lanthanum- and silicon-doped Pca2_1 HfO2 with the two dopants on 12.5% and 6.25% of the cation sites respectively and 3.12% of the O sites vacant for charge compensation, stress-free, one quasi-random Hf26La4Si2O62 cell; r2SCAN+rVV10 (remark: not checked against measurements); mean optical dielectric constant 4.56
tetragonal (P42/nmc) HfO2 with Ba on 6.25% of the cation sites and W on 6.25% of the cation sites, stress-free, one quasi-random Hf28Ba2W2O64 cell; r2SCAN+rVV10 (remark: not checked against measurements; the tetragonal cell is distorted, and is tetragonal only on average); mean optical dielectric constant 4.81
Hf0.75Zr0.25O2 in the tetragonal P42/nmc phase with 6.25% titanium substitution on the cation sublattice, stress-free, one quasi-random Hf23Zr7Ti2O64 cell; DFT-PBEsol (remark: not checked against measurements; the tetragonal cell is distorted, and is tetragonal only on average; the cell is held, and may deform if free); mean optical dielectric constant 5.33
Sc,H-codoped t-Hf0.5Zr0.5O2 (P42/nmc) with 6.25% Sc on the cation sublattice and 3.12% H on the anion sublattice, stress-free, one quasi-random Hf15Zr15Sc2O62H2 cell; DFT (LDA) (remark: not checked against measurements); mean optical dielectric constant 5.44
polar Pca2₁ HfO2 with cation-site fractions of 6.25% Mg and 6.25% W, stress-free, one quasi-random Hf28Mg2W2O64 cell; DFT-HSE06 (remark: not checked against measurements); mean optical dielectric constant 4.46
V,N-codoped t-ZrO2 (P42/nmc) with 3.12% V on the cation sublattice and 1.56% N on the anion sublattice, stress-free, one quasi-random Zr31VO63N cell; DFT-HSE06 (remark: not checked against measurements); mean optical dielectric constant 4.81
polar Pca2₁ Hf0.5Zr0.5O2 with cation-site fractions of 3.12% Si and 3.12% Ce, stress-free, one quasi-random Hf15Zr15SiCeO64 cell; DFT (LDA) (remark: not checked against measurements); mean optical dielectric constant 5.39
C-substituted o-ZrO2 (Pca2₁, polar) with C on 3.12% of anion sites and compensating vacancies on 3.12% of O sites, stress-free, Zr32C2O60 cell; r2SCAN+rVV10 (remark: not checked against measurements); mean optical dielectric constant 5.33